Computed values

[r2SCAN] Rb3TeF7 (P4/mbm): field gradient Vzz (Te) = 2.08 ×10²¹ V/m², field gradient's asymmetry (Te) = 0.56
[r2SCAN] MnNi14Sb (P4/mmm): field gradient Vzz (Mn) = -1.46 ×10²¹ V/m², field gradient's asymmetry (Mn) = 0.00, quadrupole coupling size (Mn) = 11.7 MHz, highest NQR line (Mn) = 3.50 MHz, field gradient Vzz (Sb) = 2.28 ×10²¹ V/m², field gradient's asymmetry (Sb) = 0.00
[r2SCAN] LaY2Pd2AgIn3 (Amm2): field gradient Vzz (Pd) = 16.0 ×10²¹ V/m², field gradient's asymmetry (Pd) = 0.15, quadrupole coupling size (Pd) = 256 MHz, highest NQR line (Pd) = 76.4 MHz, field gradient Vzz (Ag) = 4.21 ×10²¹ V/m², field gradient's asymmetry (Ag) = 0.20
[r2SCAN+rVV10] Na3Ca3GaSb4 (P6_3mc): field gradient Vzz (Na) = -1.01 ×10²¹ V/m², field gradient's asymmetry (Na) = 0.69, quadrupole coupling size (Na) = 2.55 MHz, highest NQR line (Na) = 1.37 MHz, field gradient Vzz (Ca) = 0.78 ×10²¹ V/m², field gradient's asymmetry (Ca) = 0.55
[r2SCAN] SrHClF2 (P2_1/m): field gradient Vzz (Sr) = -1.42 ×10²¹ V/m², field gradient's asymmetry (Sr) = 0.21, quadrupole coupling size (Sr) = 10.5 MHz, highest NQR line (Sr) = 1.74 MHz, field gradient Vzz (H) = 1.64 ×10²¹ V/m², field gradient's asymmetry (H) = 0.01
[r2SCAN] TlBaVO4 (Pnma): field gradient Vzz (V) = -1.78 ×10²¹ V/m², field gradient's asymmetry (V) = 0.55, quadrupole coupling size (V) = 2.23 MHz, highest NQR line (V) = 0.463 MHz
[r2SCAN+U] Li4CuV5O15Cl (P4): field gradient Vzz (Li) = -0.22 ×10²¹ V/m², field gradient's asymmetry (Li) = 0.57, quadrupole coupling size (Li) = 0.212 MHz, highest NQR line (Li) = 0.112 MHz, field gradient Vzz (Cu) = -21.6 ×10²¹ V/m², field gradient's asymmetry (Cu) = 0.00
[r2SCAN+U] beta-vanadyl sulfate: field gradient Vzz (V) = 1.31 ×10²¹ V/m², field gradient's asymmetry (V) = 0.68, quadrupole coupling size (V) = 1.65 MHz, highest NQR line (V) = 0.336 MHz, field gradient Vzz (S) = -1.42 ×10²¹ V/m², field gradient's asymmetry (S) = 0.97